Compound & Symmetry & System & Functional & Remark & Surface energy σ [J m⁻²] \\
\hline
(010) monoclinic Zn$_{3}$CdMgTe$_{5}$ surface & Cm & 8.8 Å film & DFT-PBEsol & - & 0.3 \\
(11-20) trigonal Ti$_{2}$TaO$_{6}$ surface & P-31m & 5.0 Å film & DFT-PBEsol & - & 1.0 \\
(100) tetragonal SrB$_{2}$C$_{2}$ surface & P4/mbm & 13.5 Å film & HSEsol+SOC & doubtful: it includes the strain energy of another functional's geometry & 2.1 \\
(100) tetragonal NiV$_{8}$ surface & I4/mmm & 4.3 Å film & MEAM (force field) & - & 2.6 \\
(11-20) rhombohedral ZnAg$_{4}$Mg$_{2}$Ba surface & R-3m & 9.2 Å film & DFT (r2SCAN) & - & 0.7 \\
(100) orthorhombic AgNaN$_{2}$O$_{4}$ surface & Fdd2 & 7.7 Å film & DFT (r2SCAN) & doubtful: it includes the strain energy of another functional's geometry & 0.2 \\
(11-20) rhombohedral HgCs$_{4}$P$_{2}$ surface & R-3m & 9.2 Å film & hybrid DFT (HSE06) & - & 0.2 \\
(101) tetragonal SnCoTi$_{4}$ surface & P4/mcc & 4.0 Å film & PET-OMat-S (machine-learned potential) & - & 1.4 \\